Q: What does HSE06 give for ZnAg₂GeS₄ (space group I4̄2m)?
A: The calculated direct band gap is 1.729 eV, the reciprocal of the direction-averaged inverse hole effective mass is 0.452 m_0, the G_VRH is 22.32 GPa, the Hill-averaged Young's modulus is 59.75 GPa, the C11 is 76.43 GPa and the C12 is 52.65 GPa.
Measurements on it find a band gap of 2.5 eV (tetragonal).

Q: What does r2SCAN give for Zn₅Mg₂Se₇ (space group R3m) (with the lattice vectors of Mg₂Zn₅S₇)?
A: The calculated direct band gap is 2.689 eV.

Q: What does PBEsol give for Al₃GaP₂As₂ (space group Amm2) (at 6 GPa)?
A: The calculated direct band gap is 1.229 eV.

Q: What does r²SCAN-L give for Cd₂MgSeTe₂ (space group Cm) (at 8 GPa)?
A: The calculated direct band gap is 1.841 eV.